Simulation summary

formula & system & functional & remark & result \\
\hline
β-Ga2O3(010) fluorinated with 2.9 terminal F and 8.7 bridging F per nm² & Hf atom (in Cl3Hf; bonded to 3 Cl, and to 3 F of the surface) of reacted HfCl4 (split into Cl3Hf (on F and Ga) and Cl (on Ga)), surface coverage 0.73 nm⁻² & PBEsol ΔSCF on r²SCAN+rVV10 geometries & not checked against measurements; the surface is metastable, as it has a lower form; other products may be lower; less sure for a transition metal in a compound & XPS chemical shift of Hf 4f7/2 vs. Hf bonded to 4 Cl in HfCl4(g) -0.10 eV \\
clean monoclinic HfO2(-111) surface & Hf atom (in C4H12HfN2; bonded to 2 N, and to 3 O of the surface) of the adsorbed product of the step Hf(NMe2)3* → Hf(NMe2)2* + NMe2* (earlier: Hf(NMe2)4 dissociates at its bond to NMe2), surface coverage 0.76 nm⁻² & HSE06 ΔSCF on r²SCAN+rVV10 geometries & its lab check passed, but had no case like this; the product may have lower forms; less sure for a transition metal in a compound & Hf 4f7/2 BE shift from the substrate signal -0.74 eV \\
adsorbate-free Ru(0001) & Hf atom (bonded to H and 8 C, and to 4 Ru of the surface) of intact adsorbed HfCp2Me2, surface coverage 0.99 nm⁻² & r²SCAN ΔSCF on r²SCAN+rVV10 geometries & not checked against measurements; partly dissociated, with a bond stretched by over 18%; less sure for a transition metal in a compound & core-level Hf 4f7/2 binding-energy shift (relative to Hf bonded to 12 C in gaseous HfCp2Me2, after adding the adsorbate-free surface's work function) -0.53 eV; initial-state part of the Hf 4f7/2 shift (relative to Hf bonded to 12 C in gaseous HfCp2Me2, after adding the adsorbate-free surface's work function) 2.13 eV; final-state (screening) part of the Hf 4f7/2 shift (relative to Hf bonded to 12 C in gaseous HfCp2Me2, after adding the adsorbate-free surface's work function) -2.66 eV \\
hydroxylated α-Al2O3(0001) (5.1 terminal OH/nm², 5.1 bridging OH/nm²) & Hf atom (bonded to 4 Cl, and to 2 O of the surface) of intact adsorbed HfCl4, surface coverage 0.73 nm⁻² & HSE06 ΔSCF on r²SCAN+rVV10 geometries & not checked against measurements; a bond of the surface opens; less sure for a transition metal in a compound & XPS chemical shift of Hf 4f7/2 vs. Hf bonded to 4 Cl in HfCl4(g) -0.60 eV \\
non-crystalline InGaZnO4 carrying 6.9 OH per nm² of surface & Hf atom (bonded to 4 N, and to O of the surface) of intact adsorbed Hf(NEtMe)4, surface coverage 0.43 nm⁻² & HSE06 ΔSCF on r²SCAN+rVV10 geometries & not checked against measurements; one small patch, and a learned potential made the glass; the surface is metastable, as it has a lower form; at best metastable, as a reacted form is lower; less sure for a transition metal in a compound & Hf 4f7/2 BE shift (ref. Hf bound to 4 N in gaseous TEMAH) 0.11 eV \\
bare (010) surface of NiSi (space group Pnma, b < a and b < c) & Hf atom (bonded to 4 I, and to 3 Si and 4 Ni of the surface) of intact adsorbed HfI4, surface coverage 0.89 nm⁻² & PBEsol ΔSCF on r²SCAN+rVV10 geometries & not checked against measurements; the thin slab distorts; the surface is metastable, as it has a lower form; partly dissociated, with a bond stretched by over 18%; at best metastable, as a reacted form is lower; less sure for a transition metal in a compound & work-function-corrected Hf 4f7/2 binding energy shift vs. Hf with 4 bonded I neighbours in HfI4 vapour (Φ of the adsorbate-free surface added) -2.95 eV \\